Simulation summary

Task: estimate the PBE+D3(BJ) result for SbNbSe2Te2 [P-6m2, no. 187].
Answer: density 7.144 g/cm³, mean distance to the nearest neighbour 2.840 Å, lattice constant a 3.492 Å, lattice constant c 13.81 Å and mean distance from the Sb site to its 12 nearest neighbours 3.283 Å

Q: What does HSE06@PBE give for InAlO3 [R3c, no. 161] ((0001) biaxial strain, ε = +0.75%)?
A: The calculated band gap is 3.95 eV.

Q: What does DFT (PBEsol) give for ordered CuGa0.5Al0.5O2 [P-3m1, no. 164] (remark: doubtful)?
A: The hole mass (harmonic mean over directions) is 7.321 m_e.

Task: estimate the DFT (LDA) result for HfNb2TiO8 [Pm] (+1.2% uniaxial strain along [100]).
Answer: density of states within about 0.4 eV of the Fermi level 0.438 states/eV per atom

Q: What does DFT (PBE) give for HfN [P63/mmc, no. 194] (remark: doubtful)?
A: The mean distance to the nearest neighbour is 2.271 Å and the lattice constant c is 5.439 Å.

As measured, GaAs (cubic, F-43m) has a bulk modulus of 75 GPa.
Task: estimate the DFT (PBEsol) result for GaAs [P63/mmc].
Answer: bulk modulus 83 GPa

Task: estimate the DFT (PBEsol) result for LuPb2SbO6 [P4/mmm, no. 123] (remark: doubtful).
Answer: hole mass (harmonic mean over directions) 0.797 m_e

Q: What does DFT (PBEsol) give for CrTa2CN2 [Imm2, no. 44]?
A: The volume is 10.1 Å³/atom.